DFT-r2SCAN gives ScPtZn [Cmcm] a rms displacement along one axis at 0 K (Sc) of 0.045 Å, a rms displacement along one axis at 0 K (Pt) of 0.032 Å and a rms displacement along one axis at 0 K (Zn) of 0.045 Å. DFT-r2SCAN gives tetragonal HfV2Ga4 [I4/mmm, tetragonal] a rms displacement along one axis at 0 K (Hf) of 0.031 Å, a rms displacement along one axis at 0 K (V) of 0.039 Å and a rms displacement along one axis at 0 K (Ga) of 0.040 Å. r2SCAN+rVV10 predicts that orthorhombic K2NaAlAs2 [Ibam, orthorhombic] has a rms displacement along one axis at 0 K (K) of 0.066 Å, a rms displacement along one axis at 0 K (Na) of 0.068 Å, a rms displacement along one axis at 0 K (Al) of 0.054 Å and a rms displacement along one axis at 0 K (As) of 0.046 Å.